1. Sc3PtCu2 (P-3m1), pair: Cu Pt: a learned potential minimum ΔE_swap for one atom pair (MLIP energies and geometries, no DFT relaxation) -0.01 eV, MLIP energy of the most stable alternative ordering relative to the crystal (smallest cells, or any cell if clearly below the crystal, relaxed with the MLIP but not DFT) -6 meV per atom
2. AlGaSe3 (Cc), pair: Al Ga: a learned potential minimum ΔE_swap for one atom pair (MLIP energies and geometries, no DFT relaxation) -0.01 eV, MLIP energy of the most stable alternative ordering relative to the crystal (smallest cells, or any cell if clearly below the crystal, relaxed with the MLIP but not DFT) -1 meV per atom